## VSiB (space group I4₁/amd)
r2SCAN results
computed energy band gap: 0.00 eV